Compound	Case	Theory	Remark	Result
Ru_Si defect 3.1 Å beneath the Ni-terminated (100) surface of δ-Ni2Si	axes b < a < c	r2SCAN+rVV10 on rescaled rev-vdW-DF2 geometries	the same calculation in rev-vdW-DF2 missed its lab check on pure metals; the clean slab may be magnetic; a whole plane shifted sideways, so it may depend on the slab's size	E_sub (Ru replacing Si, solid Ru and Si as references) 3.29 eV
stepped Ir(211) with one Ir atom at a depth of 0.7 Å replaced by C	C relaxes off the site	rev-vdW-DF2	this method missed its lab check on pure metals; metastable, as a structure with a displaced host atom lies over 1 eV lower	ΔE_sub for C replacing Ir, with μ(C) = E(CH4, gas) − 2 E(H2, gas) and μ(Ir) = E(solid Ir) per atom 3.36 eV; segregation energy E_seg with respect to the same type of site at a depth of 4.6 Å (negative if this site is favoured) -0.94 eV
In substituting for one Al atom at a depth of 1.1 Å in Al-terminated Al3Ti(110)	-	r2SCAN+rVV10 on rescaled rev-vdW-DF2 geometries	the same calculation in rev-vdW-DF2 missed its lab check on pure metals	substitution energy E_sub with InH3 gas minus 3/2 H2 as the In reservoir and solid Al as the Al reservoir -1.61 eV
B substituting for one Ta atom at a depth of 4.6 Å in Ta(110)	-	r2SCAN+rVV10 on rescaled rev-vdW-DF2 geometries	the same calculation in rev-vdW-DF2 missed its lab check on pure metals	substitution energy E_sub with BH3 gas minus 3/2 H2 as the B reservoir and solid Ta as the Ta reservoir 0.76 eV
(10-10) face of ruthenium with one fluorine atom incorporated substitutionally in its first atomic layer	F relaxes off the site	rev-vdW-DF2	this method missed its lab check on pure metals	formation energy of substitutional F on the Ru site relative to HF(g) − 1/2 H2(g) and Ru(s) 0.35 eV; segregation energy E_seg with respect to the same type of site at a depth of 4.6 Å (negative if this site is favoured) -4.06 eV
Pt in place of one Ni atom 2.1 Å below the Al/Ni-terminated NiAl(110) surface	-	RPBE on rescaled rev-vdW-DF2 geometries	the same calculation in rev-vdW-DF2 missed its lab check on pure metals	Pt-on-Ni substitutional formation energy E_form with chemical potentials from the elemental solids (Ni ferromagnetic) -0.63 eV; segregation energy E_seg with respect to the same type of site at a depth of 4.2 Å (negative if this site is favoured) -0.10 eV
substitutional Al at the Ta site 4.0 Å below the surface of Al-terminated Al3Ta(110)	-	RPBE on rescaled rev-vdW-DF2 geometries	the same calculation in rev-vdW-DF2 missed its lab check on pure metals	E_sub (Al replacing Ta, solid Al and Ta as references) 1.88 eV
Si in place of one Ni atom 1.6 Å below the Ni/Si-terminated NiSi(010) surface	axes b < a < c	RPBE on rescaled rev-vdW-DF2 geometries	the same calculation in rev-vdW-DF2 missed its lab check on pure metals; metastable, as a structure with a displaced host atom lies lower	Si-on-Ni substitutional formation energy E_form with chemical potentials from the elemental solids (Ni ferromagnetic) 1.80 eV; segregation energy E_seg with respect to the same type of site at a depth of 5.0 Å (negative if this site is favoured) -0.67 eV